{"compound": "Pt4Ru", "space_group": "No. 166", "method": "MACE-MPA-0 (machine-learned potential)", "E_form [eV atom⁻¹]": 0.00}
{"compound": "Ce2O2Se", "space_group": "No. 164", "method": "hybrid DFT (HSE06)", "E_form [eV atom⁻¹]": -3.52}
{"compound": "Sn3Ge3Si2", "space_group": "Pmm2", "method": "LAK", "remark": "doubtful: it includes the strain energy of another functional's geometry", "E_form [eV atom⁻¹]": 0.15}
{"compound": "Be2Zn4Se4STe", "space_group": "P1", "method": "PET-MAD-S 1.6 (machine-learned potential)", "E_form [eV atom⁻¹]": -0.81}
{"compound": "AlGa3NAs3", "space_group": "No. 156", "method": "DFT (PBEsol)", "E_form [eV atom⁻¹]": -0.16}
{"compound": "AlB7P8", "space_group": "No. 156", "method": "PET-OMat-S (machine-learned potential)", "E_form [eV atom⁻¹]": -0.30}
{"compound": "Al2S2Te", "space_group": "C2/m", "method": "r2SCAN+D3(BJ)", "E_form [eV atom⁻¹]": -0.97}
{"compound": "Ta2Sn2O7", "space_group": "No. 12", "method": "SevenNet-l3i5 (machine-learned potential)", "E_form [eV atom⁻¹]": -2.22}
{"compound": "ZnMnLa2N", "space_group": "No. 123", "method": "PET-OMat-S (machine-learned potential)", "E_form [eV atom⁻¹]": -0.62}
{"compound": "Au2Nb3Ta", "space_group": "No. 38", "method": "MS-PBEl", "E_form [eV atom⁻¹]": -0.19}
{"compound": "YHAt2", "space_group": "No. 194", "method": "r2SCAN+D3(BJ)", "E_form [eV atom⁻¹]": -1.40}
{"compound": "InSc4YN6", "space_group": "No. 164", "method": "DFT (r2SCAN)", "E_form [eV atom⁻¹]": -1.77}
{"compound": "SnCuAs2", "space_group": "No. 122", "method": "DFT (LDA)", "remark": "doubtful: it includes the strain energy of another functional's geometry", "E_form [eV atom⁻¹]": 0.03}
{"compound": "Cu2NiLa", "space_group": "No. 160", "method": "BLYP", "E_form [eV atom⁻¹]": -0.32}
{"compound": "Al4PAsSb2", "space_group": "Amm2", "method": "r2SCAN+D4", "E_form [eV atom⁻¹]": -0.40}
{"compound": "monoclinic AlNbO4", "space_group": "C2/m", "method": "r2SCAN+D3(BJ)-ATM", "E_form [eV atom⁻¹]": -3.10}